DFT results

optPBE-vdW run on ZrSnPtS6 (space group P3m1) finished: electron effective mass = 0.58 m_e
r2SCAN run on monoclinic AlIn2As2Sb (space group No. 8) finished: electron effective mass = 0.05 m_e
PBEsol run on rhombohedral SrLi4Sb2 (space group No. 166) finished: electron effective mass = 0.35 m_e
TASK run on tetragonal ZnLiRbSe2 (space group No. 119) finished: electron effective mass = 0.29 m_e
HLE17 run on rhombohedral SnRbP (space group No. 160) finished: electron effective mass = 0.18 m_e
PBEsol run on La3LuS4F4 (space group Imm2) finished: electron effective mass = 0.43 m_e
PBEsol run on tetragonal ZrCdAg2Te4 (space group No. 121) (remark: doubtful) finished: electron effective mass = 0.46 m_e
r2SCAN run on orthorhombic In4SOTe4 (space group No. 44) finished: electron effective mass = 0.25 m_e
PBEsol run on rhombohedral AlYSc2O6 (space group No. 148) finished: electron effective mass = 1.74 m_e
HISS run on LiLa2AuO2Te2 (space group P-4m2) finished: electron effective mass = 2.51 m_e
rev-vdW-DF2 run on tetragonal ordered In0.5Ga0.375Al0.125P (space group No. 115) finished: electron effective mass = 0.09 m_e
HSE12s run on monoclinic Bi2SrBaO2S3 (space group No. 8) (remark: doubtful) finished: electron effective mass = 0.44 m_e
PBEsol run on monoclinic K4H2SeSI2 (space group No. 6) finished: electron effective mass = 0.34 m_e
r2SCAN run on orthorhombic ordered Sc0.5In0.5N (space group No. 59) (remark: doubtful) finished: electron effective mass = 0.75 m_e
LDA run on monoclinic ZnCu2SiSSe3 (space group No. 8) finished: electron effective mass = 0.10 m_e
HSE06 run on orthorhombic NbRbS3 (space group No. 38) finished: electron effective mass = 0.33 m_e
HSE06+D3(BJ) run on monoclinic ordered Zn0.5Cd0.5N2F2 (space group No. 12) finished: electron effective mass = 0.79 m_e
LDA run on rhombohedral ordered AlP0.6As0.4 (space group No. 160) finished: electron effective mass = 0.32 m_e
r2SCAN+rVV10 run on triclinic Ga2CaS3Se (space group No. 1) finished: electron effective mass = 0.35 m_e
mTASK run on Al2SnS (space group I-42d) finished: electron effective mass = 0.31 m_e
r2SCAN run on monoclinic SnPb2MgSe4 (space group No. 12) finished: electron effective mass = 0.23 m_e
mTASK run on monoclinic ordered Cs2Mo0.5W0.5O2S2 (space group No. 5) (remark: doubtful) finished: electron effective mass = 6.89 m_e
HSE03 run on triclinic V3NbO10 (space group No. 1) finished: electron effective mass = 0.98 m_e
PBEsol+U run on tetragonal TiHfN2O (space group No. 107) (remark: doubtful) finished: electron effective mass = 0.36 m_e